Calculated properties

compound  case  functional  remark  ¹⁷O quadrupolar coupling constant C_Q [MHz]
reduced-density amorphous InGaZnO4 (ρ = 5.24 g cm⁻³)  O atom (bonded to 2 Ga and 1 Zn; to 1 In, 1 Ga and 1 Zn without the defect; 1.89 Å from the defect) at an O vacancy (charge +2; the missing O was bonded to 2 Ga and 1 Zn; nearest metals Ga at 2.2 Å, Zn at 2.3 Å, Ga at 2.6 Å, Zn at 3.0 Å and Ga at 3.3 Å)  LAK on r2SCAN geometries  such values missed their lab check; a learned potential made the glass; the structure isn't a minimum in HSE06; includes a lasting rearrangement of the glass  5.00